Simulation summary

defect complex of an oxygen vacancy and an added nitrogen atom near the a-Al2O3/a-InGaZnO4 heterointerface, 2.4 Å into the a-InGaZnO4 from interface 1 by HISS (remark: one site in one model; includes a wider rearrangement of the stack; its depth differs with its charge; the same calculation in HSE06 missed its lab check) → (+3/+1) charge transition level above the a-InGaZnO4 VBM 2.34 eV
the gas-phase dissociative electron attachment e⁻ + GaI → Ga + I⁻ by CCSD(T)//ωB97X-D3(BJ) (remark: not checked against measurements) → E_th (thermochemical, 0 K) 0.43 eV
amorphous Si3N4, reaction Si-N + H2S → Si-SH + H-N of one molecule with one Si-N bond, at one 1.65 Å bond picked as typical, with the attacked Si bonded to 4 N, and the leaving N to 2 Si at an angle of 129° to the bond by rev-vdW-DF2 on r2SCAN+rVV10 geometries (remark: barely checked against measurements; a learned potential made the glass; other bonds change too; probably about 0.2 eV too low, to judge by coupled cluster on molecules; the highest of 2 saddles; the attacked bond doesn't fully break; the search may have missed a lower form) → transition-state energy relative to the gas-phase molecule and pristine glass 4.66 eV, E_a (from the molecule's lowest state next to the bond) 0.81 eV
α-quartz SiO2 (P3221), P-Hf pair (P_Si–Hf_Si), charge +1, C1 symmetry, atom: the defect's P, with 4 O as neighbours by RPBE at r2SCAN's lattice → largest wavenumber from the one-atom partial Hessian (rest of the lattice frozen) 764 cm^-1
atomic H adsorbed on chlorinated monoclinic HfO2(-111), with 2.3 terminal Cl and 6.9 bridging Cl per nm², adsorbate loading of 0.76 per nm² by HSE06-D3//r2SCAN+rVV10 (remark: not checked against measurements) → adsorption energy, defined as E(adsorbate/surface) − E(surface) − E(free adsorbate) -0.79 eV, adsorption energy relative to ½ H2 1.47 eV
tetragonal MgF2, O substitutional on F by DD-RSH-CAM (remark: this method missed its lab check) → minimum stable charge state -1 e
wurtzite CdS (P63mc), C substitutional on Cd by HSE06 → charge-state transition level (+2/+1) referenced to the VBM 1.07 eV, charge-state transition level (+2/+1) under the CBM 1.16 eV, charge-state transition level (+1/0) referenced to the VBM 2.22 eV, charge-state transition level (+1/0) under the CBM 0.01 eV
reaction Al3Sc(s) + AlCl3(g) → ScCl3(s) + 4 Al(s) by optB88-vdW//rev-vdW-DF2 (remark: this method missed its lab check, putting depositions too far uphill) → electronic energy change of the reaction, ΔE -1.89 eV, Gibbs reaction energy at 200 °C, all gases at 1 bar each -1.06 eV, Gibbs reaction energy at 300 °C, all gases at 1 bar each -0.90 eV, Gibbs reaction energy at 400 °C, all gases at 1 bar each -0.74 eV
β-Ga2O3 (010) surface without adsorbates, surface O atom (bonded to 2 Ga, and to Mo of the adsorbate; 0.1 Å above the adsorbate-free surface's top heavy atom) beside the adsorbed product of the step MoO2Cl2 → MoO2Cl* + Cl*, coverage = 0.73/nm2 by r2SCAN+rVV10 (remark: the surface is metastable, as it has a lower form; the product may have lower forms) → min. O-Ga bond distance 1.90 Å, length of the longest oxygen–gallium bond 2.12 Å, d(O–Mo_ads) 1.94 Å
adsorbed CO2 on bare Mo(110), non-dissociative adsorption, θ = 0.89 nm⁻² by rev-vdW-DF2 (remark: at best metastable, as a reacted form is lower in r2SCAN+rVV10) → length of the shortest adsorbate-to-surface C-Mo bond 2.10 Å
SiCl2 adsorbate on Ni(111) by optB88-vdW//rev-vdW-DF2 (remark: the same calculation in rev-vdW-DF2 missed its lab check) → energy of adsorption (negative = exothermic) -2.81 eV, formation energy (gas-phase references: HCl, SiH4, H2) -3.06 eV
bare Cu(100), ordered monolayer of the thiol C10H5F17S (R-SH → RS* + ½ H2, R = 1H,1H,2H,2H-perfluorodecyl), 2.63 molecules per nm², 1 per cell by BEEF-vdW on rev-vdW-DF2 geometries (remark: not checked against measurements) → work function Φ of the uncoated substrate 4.73 eV
Ru (0001), bare, HfCl4 adsorbed on a full inhibitor layer of aniline (bound by aniline → C6H6N* + ½ H2; 1.9 per nm²), less one molecule per cell,, surface cell area 1.57 nm² by transition-state theory on optB88-vdW//r2SCAN+rVV10 (remark: not checked against measurements; with estimated vibrations) → activation energy for molecular desorption from the Arrhenius equation at 250 °C 2.84 eV, log10(k_des/s⁻¹) for molecular desorption at 150 °C -16.2, log10(k_des/s⁻¹) for molecular desorption at 250 °C -9.7, log10(k_des/s⁻¹) for molecular desorption at 350 °C -5.4
Al_Ga accompanied by added F near the interface of an a-SiO2 layer on a-InGaZnO4 (model #2), 6.4 Å into the a-InGaZnO4 from interface 1 by HSE06 (remark: one site in one model; the passivant doesn't stay bonded at the defect) → net spin moment, q = 0 1 μB, highest Hirshfeld atomic spin density, on O, q = 0 0.61 μB
WSi2, step along [001] on the (110) surface, C11b structure, unreconstructed, one layer high, from the vicinal (210) surface with terraces 6.8 Å wide by r2SCAN+rVV10 on rescaled PBEsol geometries (remark: such dipoles came out smaller than the few measured ones) → step-edge dipole p_step per unit cell along the step (positive if the work function drops) -0.681 D
free-standing fluorite (Fm-3m) CeO2(110) slab with 8 cation layers, double-sided H2O adsorption, 6 per side per 42 Å² cell by one-shot HSE06 on r2SCAN+rVV10 orbitals and geometries (remark: not checked against measurements; some molecules are loosely bound and turn easily; sensitive to the arrangement of H; one-shot gaps come out too wide in this compound; the k-mesh can miss a band edge) → electron affinity averaged over both surfaces 3.11 eV, computed band gap (counting any surface states) 4.53 eV